Calculated properties

Calculations on Ca3As2O6 (space group R-3) with DFT (r2SCAN) yield a κ$_{lat}$ along the highest-conductivity axis (T = 300 K, r²SCAN) of 4.51 W/(m K). Calculations on W$_{2}$NbLa$_{2}$TlO$_{12}$ (space group No. 15) (temperature: 300) with DFT (r2SCAN) yield a κ$_{lat}$ along the highest-conductivity axis (T = 300 K, r²SCAN) of 1.08 W/(m K), an average lattice thermal conductivity κ$_{L}$ at 300 K without isotope scattering (Boltzmann transport equation, r2SCAN) of 1.00 W/(m K), a four-phonon (4ph) share of scattering among the phonons responsible for heat transport at 300 K from the Peierls–Boltzmann equation in r2SCAN of 21.2 %, a κ-weighted median phonon MFP (r2SCAN, BTE, 300 K) of 1.7 nm, a r2SCAN-BTE κ$_{l}$ ∥ a at 300 K of 1.07 W/(m K) and a lattice thermal conductivity along the b axis at 300 K (BTE, r2SCAN) of 1.04 W/(m K). With DFT (r2SCAN), we obtain for Ta$_{2}$LaO$_{5}$N (space group No. 4) a κ$_{lat}$ along the highest-conductivity axis (T = 300 K, r²SCAN) of 7.58 W/(m K). Calculations on Al$_{2}$MgSiN$_{4}$ (space group No. 121) with DFT (r2SCAN) yield a κ$_{lat}$ along the highest-conductivity axis (T = 300 K, r²SCAN) of 125.55 W/(m K). Calculations on BaBi$_{2}$Si$_{3}$O$_{12}$Te (space group No. 198) (temperature: 300) with DFT (r2SCAN) yield a κ$_{lat}$ along the highest-conductivity axis (T = 300 K, r²SCAN) of 1.64 W/(m K), an average lattice thermal conductivity κ$_{L}$ at 300 K without isotope scattering (Boltzmann transport equation, r2SCAN) of 1.64 W/(m K), a four-phonon (4ph) share of scattering among the phonons responsible for heat transport at 300 K from the Peierls–Boltzmann equation in r2SCAN of 11.2 %, a κ-weighted median phonon MFP (r2SCAN, BTE, 300 K) of 63.2 nm, a r2SCAN-BTE κ$_{l}$ ∥ a at 300 K of 1.64 W/(m K) and a lattice thermal conductivity along the b axis at 300 K (BTE, r2SCAN) of 1.64 W/(m K).